Calculated properties

When electrons in RbVO3 [Pbcm] is calculated with HSE06 + spin-orbit coupling (remark: The electrons are so heavy that they may hop rather than move in bands, which the calculation assumes), the thermopower at 900 K for a doping level of 1e+18 cm⁻³ is -836 uV/K, the thermopower at 900 K for a doping level of 1e+19 cm⁻³ is -637 uV/K, the thermopower at 900 K for a doping level of 1e+20 cm⁻³ is -439 uV/K and the thermopower at 900 K for a doping level of 1e+21 cm⁻³ is -238 uV/K.
When Sc5Ge3 [P63/mcm] is calculated with DFT-r2SCAN, the ∂P_a/∂T at constant strain at 300 K is 2.8 MPa/K, the temperature derivative of thermal pressure in the b direction at 300 K is 2.8 MPa/K and the c-axis thermal pressure coefficient at 300 K is 2.9 MPa/K.
When YNiPb [Pnma] is calculated with DFT-r2SCAN, the per-axis rms displacement of Y atoms from equilibrium at 0 K is 0.042 Å, the per-axis rms displacement of Ni atoms from equilibrium at 0 K is 0.049 Å and the per-axis rms displacement of Pb atoms from equilibrium at 0 K is 0.033 Å.
When holes in the valence band of tetragonal dizinc titanate is calculated with r2SCAN + spin-orbit coupling, the thermopower at 300 K for a doping level of 1e+18 cm⁻³ is 728 uV/K, the thermopower at 300 K for a doping level of 1e+19 cm⁻³ is 529 uV/K, the thermopower at 300 K for a doping level of 1e+20 cm⁻³ is 332 uV/K and the thermopower at 300 K for a doping level of 1e+21 cm⁻³ is 140 uV/K.
When CaMgIn4S8 [R3m, no. 160] (absolute temperature 600 K) is calculated with DFT-r2SCAN, the heat-carrier mean free path (median) is 18 nm, the median group velocity of heat-carrying phonons is 2.3 km s⁻¹ and the median τ_ph (heat carriers) is 6.9 ps.
We ran DFT-r2SCAN on brezinaite (Cr3S4) [C2/m, no. 12] and found that its nearest-neighbour bond length d(Cr–S) is 2.37 Å.
We ran r2SCAN+rVV10 and r2SCAN on CuAlP2S6 [R3, no. 146] (remark: signs depend on the cell's orientation) and found that its d11 is 1.5 pC/N, its d14 is -1.2 pC/N, its d15 is 7.0 pC/N, its d22 is -0.8 pC/N, its d31 is -0.4 pC/N and its d33 is 2.9 pC/N.
When NiIrF6 [R-3, no. 148] (absolute temperature 600 K) is calculated with r2SCAN+U, the phononic part of the thermal conductivity is 5.0 W/m·K, the k_L (no isotope scattering) is 5.0 W/m·K, the lattice thermal conductivity at a grain size of 100 nm is 4.1 W/m·K, the thermal diffusivity due to phonons is 1.5 mm²/s, the isochoric heat capacity per unit volume is 3.24 MJ/(m³ K) and the heat-capacity-weighted anharmonic linewidth (% of frequency) is 6.2.
When Bi2CuIrO8 [Cmmm, no. 65] (absolute temperature 600 K) is calculated with DFT-r2SCAN, the cubic force at classical thermal amplitudes (% of harmonic) is 22, the percentage contribution of four-phonon processes to the scattering of heat-carrying phonons is 21 and the coherences' conductivity κ_C as a percentage of total lattice thermal conductivity is 14.
When SrRh2O6 [P-31m, no. 162] is calculated with PBEsol+U, the highest polar LO phonon frequency is 603 cm^-1.
We ran r2SCAN + spin-orbit coupling on holes in GeP7 [P21/c] (remark: The undoped crystal's own electrons and holes change the coefficient by 10 μV/K or more up to 10¹⁹ per cm³ at 900 K, and the second set's often at heavier doping and lower temperature too. Those values hang on the gap, and on giving electrons and holes the same relaxation time. r2SCAN usually makes a gap too narrow. HSE06 gives these bands a gap of 1.12 eV) and found that its thermopower at 900 K for a doping level of 1e+18 cm⁻³ is 249 uV/K, its thermopower at 900 K for a doping level of 1e+19 cm⁻³ is 387 uV/K, its thermopower at 900 K for a doping level of 1e+20 cm⁻³ is 213 uV/K and its thermopower at 900 K for a doping level of 1e+21 cm⁻³ is 66 uV/K.
We ran r2SCAN + spin-orbit coupling on holes in the valence band of AgBSe2 [I-42d, no. 122] and found that its peak relaxation-time-normalized power factor at 300 K is 29 ×10¹⁰ W/(m K² s), its peak relaxation-time-normalized power factor at 600 K is 68 ×10¹⁰ W/(m K² s) and its peak relaxation-time-normalized power factor at 900 K is 94 ×10¹⁰ W/(m K² s).